Computed values

amorphous SiO2 film surface with an areal OH density of 4.1/nm², reaction MoF6 → MoF5* + F* at a full inhibitor layer of butylphosphonic acid (bound by BuPO3H2 + OH* → PC4H10O3* + H2O; 3.4 per nm²), less one molecule per cell,, supercell area 1.45 nm², p_gas = 10 Pa / transition-state theory on HSE06-D3(BJ)//r²SCAN+rVV10 (remark: not checked against measurements; an unconfirmed saddle; one patch of a glass that a learned potential made; the product can fall back, so it assumes a further step that takes 1 s; the slab has a lower form; with estimated vibrations) / log10(net TOF / s⁻¹) at 250 °C, without competing reactions: -13.7 / log10(net TOF / s⁻¹) at 400 °C, without competing reactions: -13.8 / log10(net TOF / s⁻¹) at 550 °C, without competing reactions: -13.9